Calculations on a neutral H interstitial (Hᵢ) in Zr₈C₄O₃ (space group C2/m, no. 12) (30-atom cell) with r²SCAN yield a largest atomic shift in the host crystal of 0.028 angstrom.
Calculations on Ni substituting for Li in a sheet of LiH2N (25% Ni) with v2-sregTM yield a conduction band minimum below the vacuum level of 3.15 eV.
With DSH, we obtain for an I dopant on a Po site (IPo) in K₃TaSe₂Po₂ (space group Fmm2, no. 42) (1 in 8) (remark: doubtful) a calculated largest spacing between adjacent energy levels near the Fermi level of 1.951 eV.
With r²SCAN, we obtain for Cs₂SrSn₂S₄ (space group C2/m, no. 12) a calculated electronic band gap of 1.15 eV.
Calculations on a neutral Y vacancy (VY) in YSc₄AlN₆ (space group Pmm2, no. 25) (48-atom cell) with PBEsol (remark: doubtful) yield a total magnetization of the cell of 0.094 Bohr magnetons and a largest local magnetic moment (spin contribution) of 0.038 Bohr magnetons.
With MACE-MPA-0 (machine-learned potential), we obtain for a Co dopant on a Cu site (CoCu) in Ti₃CuAl₂ (space group P2/m, no. 10) (1 in 4) an energy of substitution of -0.36 eV.
With BEEF-vdW, we obtain for an atomically thin sheet of As₂O₃ (arsenic trioxide) (space group C2, no. 5) (2 layers) a valence band maximum below the vacuum level of 6.18 eV.
With PBEsol, we obtain for Ta₇Mo (space group I4/mmm, no. 139) an elastic constant C33 of 305.1 GPa, an elastic constant C44 of 62.70 GPa, a Poisson's ratio νH in the Hill approximation of 0.361, an isotropic aggregate VP of 4.304 km s⁻¹, a transverse wave speed cT in a polycrystalline solid of 2.008 km s⁻¹ and a Debye characteristic temperature from elastic data of 260.2 K.
With WC, we obtain for an atomically thin sheet of GaVCGe a density of electronic states g(E) within roughly 0.4 eV on either side of the Fermi level of 0.561 states/eV per atom.
Calculations on a Pd dopant on a Ni site (PdNi) in ZrNi₃S₃ (space group R3̄, no. 148) (1 in 12) with PET-OMat-S (machine-learned potential) yield an energy of substitution of 0.53 eV.
Calculations on the (010) surface of Mn2GeO4 (space group Pbam) (4.6 Å film) with r2SCAN+rVV10 (remark: not the ground state) yield a conduction band minimum below the vacuum level of 3.57 eV.
With PBEsol+DMFT, we obtain for an In dopant on a Ge site (InGe) in Mn₃Ge (space group P6₃/mmc, no. 194) (16.7% In) a maximum PM-phase persistent d-shell moment of 1.706 Bohr magnetons and an instantaneous d-shell moment (maximum over sites) of 2.515 Bohr magnetons.